{"compound": "CdInAsS", "space_group": "R3m", "system": "V_S", "method": "DD-RSH-CAM", "trap level Et − Ev (2+/0) [eV]": 0.49, "trap depth Ec − Et (2+/0) [eV]": 0.60}